monoclinic Ba₂Cu₅Si₄ in #12 by DFT (r2SCAN) -> ⟨V_Bader⟩(Ba) 27.3 Å³, ⟨V_Bader⟩(Cu) 16.7 Å³, ⟨V_Bader⟩(Si) 19.5 Å³
orthorhombic TaNb₂Rh₅ in #55 by DFT (r2SCAN) -> ⟨V_Bader⟩(Ta) 13.3 Å³, ⟨V_Bader⟩(Nb) 12.7 Å³, ⟨V_Bader⟩(Rh) 16.7 Å³
monoclinic Ba₂CuGa₂ in #12 by DFT (r2SCAN) -> ⟨V_Bader⟩(Ba) 30.0 Å³, ⟨V_Bader⟩(Cu) 21.8 Å³, ⟨V_Bader⟩(Ga) 29.4 Å³
monoclinic Ti₂NiPtSn₂ in #6 by DFT (r2SCAN) -> ⟨V_Bader⟩(Ti) 11.2 Å³, ⟨V_Bader⟩(Ni) 17.6 Å³, ⟨V_Bader⟩(Pt) 26.0 Å³, ⟨V_Bader⟩(Sn) 22.5 Å³
trigonal Zn₂InAs₂ in #164 by DFT (r2SCAN) -> ⟨V_Bader⟩(Zn) 15.1 Å³, ⟨V_Bader⟩(In) 21.4 Å³, ⟨V_Bader⟩(As) 26.1 Å³
Cs2BaIn2I6 in C2/m by r2SCAN+rVV10 -> ⟨V_Bader⟩(Cs) 42.7 Å³, ⟨V_Bader⟩(Ba) 29.5 Å³, ⟨V_Bader⟩(In) 36.0 Å³, ⟨V_Bader⟩(I) 59.2 Å³
Cs2Rb3InBr6 in C2/m by r2SCAN+rVV10 -> ⟨V_Bader⟩(Cs) 39.8 Å³, ⟨V_Bader⟩(Rb) 29.8 Å³, ⟨V_Bader⟩(In) 35.2 Å³, ⟨V_Bader⟩(Br) 47.3 Å³
tetragonal Zr₂OsPtBi₂ in #122 by DFT (r2SCAN) -> ⟨V_Bader⟩(Zr) 15.5 Å³, ⟨V_Bader⟩(Os) 25.8 Å³, ⟨V_Bader⟩(Pt) 26.1 Å³, ⟨V_Bader⟩(Bi) 26.4 Å³
monoclinic KCaSiO₃(OH) in #4 by DFT (r2SCAN) -> ⟨V_Bader⟩(K) 17.3 Å³, ⟨V_Bader⟩(Ca) 12.7 Å³, ⟨V_Bader⟩(H) 1.3 Å³, ⟨V_Bader⟩(Si) 2.9 Å³, ⟨V_Bader⟩(O) 16.8 Å³
monoclinic K₃MoF₈ in #15 by r2SCAN+U -> ⟨V_Bader⟩(K) 19.5 Å³, ⟨V_Bader⟩(Mo) 8.7 Å³, ⟨V_Bader⟩(F) 14.5 Å³
TaFe2Ru in P4mm by DFT (r2SCAN) -> ⟨V_Bader⟩(Ta) 13.3 Å³, ⟨V_Bader⟩(Fe) 12.3 Å³, ⟨V_Bader⟩(Ru) 17.3 Å³
orthorhombic Cu₂MoO₄ in #70 by DFT (r2SCAN) -> ⟨V_Bader⟩(Cu) 15.2 Å³, ⟨V_Bader⟩(Mo) 11.3 Å³, ⟨V_Bader⟩(O) 15.3 Å³
tetragonal Sm₂Pd₂Cd in #127 by DFT (r2SCAN) -> ⟨V_Bader⟩(Sm) 19.2 Å³, ⟨V_Bader⟩(Pd) 24.6 Å³, ⟨V_Bader⟩(Cd) 26.5 Å³
tetragonal Hf₂Co₂Pt in #127 by DFT (r2SCAN) -> ⟨V_Bader⟩(Hf) 12.9 Å³, ⟨V_Bader⟩(Co) 14.5 Å³, ⟨V_Bader⟩(Pt) 22.5 Å³
monoclinic Rb₃Co₂F₉ in #5 by r2SCAN+U -> ⟨V_Bader⟩(Rb) 23.6 Å³, ⟨V_Bader⟩(Co) 7.4 Å³, ⟨V_Bader⟩(F) 14.7 Å³
tetragonal ordered Al₂CSe₀.₅S₀.₅ in #82 by DFT (r2SCAN) -> ⟨V_Bader⟩(Al) 5.2 Å³, ⟨V_Bader⟩(C) 23.7 Å³, ⟨V_Bader⟩(Se) 30.4 Å³, ⟨V_Bader⟩(S) 27.9 Å³
tetragonal RbLi₂H₃ in #139 by DFT (r2SCAN) -> ⟨V_Bader⟩(Rb) 25.7 Å³, ⟨V_Bader⟩(Li) 3.8 Å³, ⟨V_Bader⟩(H) 15.4 Å³
GeSCl in Cm by r2SCAN+rVV10 -> ⟨V_Bader⟩(Ge) 16.3 Å³, ⟨V_Bader⟩(S) 29.1 Å³, ⟨V_Bader⟩(Cl) 32.1 Å³
orthorhombic Ba₆NiAu₂ in #58 by DFT (r2SCAN) -> ⟨V_Bader⟩(Ba) 45.9 Å³, ⟨V_Bader⟩(Ni) 41.5 Å³, ⟨V_Bader⟩(Au) 53.0 Å³
orthorhombic Y₃AuC in #62 by DFT (r2SCAN) -> ⟨V_Bader⟩(Y) 17.9 Å³, ⟨V_Bader⟩(Au) 39.2 Å³, ⟨V_Bader⟩(C) 20.9 Å³
tetragonal La₈RhAu₅ in #82 by DFT (r2SCAN) -> ⟨V_Bader⟩(La) 24.7 Å³, ⟨V_Bader⟩(Rh) 30.8 Å³, ⟨V_Bader⟩(Au) 35.4 Å³
tetragonal Sc₅Ga₂Bi in #140 by DFT (r2SCAN) -> ⟨V_Bader⟩(Sc) 14.3 Å³, ⟨V_Bader⟩(Ga) 30.1 Å³, ⟨V_Bader⟩(Bi) 41.7 Å³
tetragonal LaFeCoAs₂ in #119 by DFT (r2SCAN) -> ⟨V_Bader⟩(La) 22.3 Å³, ⟨V_Bader⟩(Fe) 12.4 Å³, ⟨V_Bader⟩(Co) 13.0 Å³, ⟨V_Bader⟩(As) 21.9 Å³
monoclinic C₁₇H₁₆N₂O₅ in #9 by r2SCAN+rVV10 -> ⟨V_Bader⟩(C) 9.9 Å³, ⟨V_Bader⟩(H) 6.2 Å³, ⟨V_Bader⟩(O) 15.8 Å³, ⟨V_Bader⟩(N) 9.2 Å³